First-principles data

rhombohedral LuHfW3Re in #160
functional: isotropic Eliashberg theory in PBEsol
superconducting T_c within the isotropic approximation to Eliashberg theory: 0.0 K